crystal; system; functional; remark; bond distance R(C–H) [Å]; bond distance R(C–O) [Å]; vertical offset Δz from the highest non-H atom of the pre-adsorption surface [Å]
amorphous SiO2 with 4.1 OH per nm²; "C atom (in C4H10OSi; bonded to 3 H and O) of the adsorbed product of the step O-H* + O-Si(nPr)(OMe)2* → (O)2Si(nPr)(OMe)* + MeOH (earlier: Si(nPr)(OMe)3 binds at O-H and loses OMe as MeOH), coverage 0.69 per nm²"; r2SCAN+rVV10; "one small patch, and a learned potential made the glass; the surface is metastable, as it has a lower form; the product may have lower forms"; 1.09; 1.44; 1.8